{"formula": "CaRhIn2", "sg": "Cmcm", "xc": "DFT (r2SCAN)", "bulk modulus B [GPa]": 71}
{"formula": "Ti3Cu", "sg": "Pm-3n", "xc": "DFT-PBEsol", "bulk modulus B [GPa]": 134}
{"formula": "GaGe2Si4As", "sg": "R3m", "xc": "DFT (r2SCAN)", "bulk modulus B [GPa]": 84}
{"formula": "NaPb2Mg2V3O12", "sg": "I4_1/acd", "xc": "r2SCAN+U", "bulk modulus B [GPa]": 100}